| Crystal | System | Method | Remark | Result |
|---|---|---|---|---|
| clean InP(110) | neutral Ge atom on In's site, 1.47 nm² cell | rev-vdW-DF2//r2SCAN+rVV10 | r2SCAN+rVV10 missed its lab check; may include the trapping of the dopant's carrier | energy change on moving the atom from the sixth layer to the top layer -0.48 eV; 6th-to-2nd-layer segregation energy, negative when segregation is favoured -0.16 eV; energy change on moving the atom from the sixth layer to the third layer -0.11 eV; energy change on moving the atom from the sixth to the fourth layer -0.01 eV |
| a Si vacancy with added 2 H near the interface of amorphous SiO2 on amorphous InGaZnO4 | 1.8 Å into the amorphous SiO2 from interface 1 | HISS | one site in one model; includes a wider rearrangement of the stack; an unsure charge correction; the same calculation in HSE06 missed its lab check | defect level (0/-2) above EV of a-InGaZnO4 2.25 eV |
| m-HfO2 | Li interstitial complexed with Sr on the Hf site, N↑ − N↓ equivalent to 0 μB at q = +1 and 1 μB at q = 0 | DFT (r2SCAN) | one charge is never the lowest (negative U); such values missed their lab check | E(q = 0, Req of q = +1) − E(q = 0, Req of q = 0) 4.12 eV |
| hydroxylated α-Al2O3(0001), with 15.3 bridging OH per nm² | reaction O-H* + O-B(OH)2* → (O)2B(OH)* + H2O (condensation; following O-H* + BCl3 → O-BCl2* + HCl and then O-BCl2* + H2O → O-BCl(OH)* + HCl and then O-BCl(OH)* + H2O → O-B(OH)2* + HCl; the grafted B is bonded to one O of the surface), slab area 1.37 nm² per cell | rev-vdW-DF2//r2SCAN+rVV10 | not checked against measurements | E(separated products) − E(initial state) 1.10 eV; energy of reaction to the separated products at the best site found 1.01 eV; reaction energy excluding product desorption 1.28 eV |